Calculations on an atomically thin sheet of WSeTe (two layers, turned 180°, Te over Se) with HSE06@PBE (remark: doubtful) yield a conduction band minimum below the vacuum level of 4.1 eV.
With r2SCAN+rVV10, we obtain for an atomically thin sheet of molybdenum(IV) telluride (MoTe₂) a valence band maximum below the vacuum level of 5.1 eV.
Calculations on Ge₂SiCAs₄O₂ (P1) (1 + 1 superlattice) with MACE-MPA-0 (machine-learned potential) yield an E_f of -0.3 eV atom⁻¹.
Calculations on AgCu3Ni2AlSn (Pmm2) (2 + 2 superlattice) with PBEsol yield an E_f of -0.1 eV atom⁻¹.